Calculated properties

formula & system & theory & remark & strongest-binding-site segregation energy, relative to the most stable site in bulk Ru (negative if bound) [eV] \\
\hline
Mo at the Σ7 (21$\bar{3}$0) symmetric tilt boundary about [0001] in hcp Ru & 1.64 solute atoms per nm² & GGA-PBEsol & the same calculation in r2SCAN missed its lab check & -0.47 \\